{"formula": "RhCo2NiAl4", "sg": "R-3m", "case": "(10-10) surface, 3.5 Å film", "xc": "r²SCAN", "magnetization M [μB per atom]": 0.23}
{"formula": "CuNiO2(100)", "sg": "C2/m, No. 12", "case": "9.7 Å thick film", "xc": "HSE", "remark": "doubtful", "magnetization M [μB per atom]": 0.25}
{"formula": "MnTe4", "sg": "P4/mcc, No. 124", "xc": "rev-vdW-DF2", "remark": "not the ground state", "magnetization M [μB per atom]": 0.57}
{"formula": "AgMnO2(010)", "sg": "C2/m, No. 12", "case": "8.6 Å thick film", "xc": "vdW-DF-C09", "remark": "not the ground state", "magnetization M [μB per atom]": 1.00}
{"formula": "ErMn2Si2", "sg": "I4/mmm", "case": "(100) surface, 5.7 Å film", "xc": "GGA-PBEsol", "magnetization M [μB per atom]": 1.37}
{"formula": "Mn4FePtNi4(110)", "sg": "P4/m, No. 83", "case": "18.8 Å thick film", "xc": "WC", "remark": "doubtful: the cells may differ in a second way, such as a distortion that only some of them made, so their differences needn't come from the stated change", "magnetization M [μB per atom]": 2.09}
{"formula": "CaMnF6", "sg": "Fm-3m", "case": "(001) surface, 8.1 Å film", "xc": "r²SCAN", "magnetization M [μB per atom]": 0.38}
{"formula": "Tl2InTiCl6", "sg": "R-3", "xc": "LDA", "magnetization M [μB per atom]": 0.10}
{"formula": "Ir2Co4Pt", "sg": "C2, No. 5", "xc": "r²SCAN", "magnetization M [μB per atom]": 1.46}
{"formula": "L12 VPt3", "xc": "HSE", "magnetization M [μB per atom]": 0.38, "experiment": "saturation moment per atom 0.0253 μB (Cu3Au type, atomically ordered)"}
{"formula": "MnCoNi2(100)", "sg": "I4/mmm, No. 139", "case": "6.9 Å thick film", "xc": "GGA-PBEsol", "magnetization M [μB per atom]": 1.48}
{"formula": "WNbCr2C3", "sg": "Cm, No. 8", "xc": "HSE", "magnetization M [μB per atom]": 0.49}
{"formula": "IrIn2BiO8", "sg": "Cmmm, No. 65", "xc": "mBEEF", "remark": "not the ground state", "magnetization M [μB per atom]": 0.16}
{"formula": "Co2Ni2Cu(10-10)", "sg": "P-3m1, No. 164", "case": "6.4 Å thick film", "xc": "optPBE-vdW", "magnetization M [μB per atom]": 0.93}
{"formula": "CoNi(11-20)", "sg": "P-6m2, No. 187", "case": "7.4 Å thick film", "xc": "BEEF-vdW", "magnetization M [μB per atom]": 1.22}
{"formula": "RbVBr3(10-10)", "sg": "P63/mmc, No. 194", "case": "19.0 Å thick film", "xc": "r²SCAN", "magnetization M [μB per atom]": 0.60}
{"formula": "MnIr3(111)", "sg": "Pm-3m, No. 221", "case": "8.7 Å thick film", "xc": "HSE", "magnetization M [μB per atom]": 0.88}
{"formula": "MnPdNi6", "sg": "P-6m2, No. 187", "xc": "r²SCAN", "magnetization M [μB per atom]": 1.06}
{"formula": "Fe2CoNiGe8", "sg": "Immm, No. 71", "xc": "vdW-DF2", "magnetization M [μB per atom]": 0.10}
{"formula": "FePd2Cu(110)", "sg": "P4/mmm, No. 123", "case": "7.7 Å thick film", "xc": "optPBE-vdW", "magnetization M [μB per atom]": 0.89}
{"formula": "FeB2 (iron diboride)", "sg": "P63/mmc, No. 194", "case": "(10-10) facet, 9.6 Å thick film", "xc": "optPBE-vdW", "magnetization M [μB per atom]": 0.06}
{"formula": "CePdIn4(110)", "sg": "Cmcm, No. 63", "case": "4.4 Å thick film", "xc": "GGA-PBEsol", "magnetization M [μB per atom]": 0.18}
{"formula": "Tl2LiMnH6", "sg": "P-3m1", "xc": "rSCAN", "magnetization M [μB per atom]": 0.20}
{"formula": "Pd2CoCuO4", "sg": "P2/m, No. 10", "xc": "HSE", "magnetization M [μB per atom]": 0.25}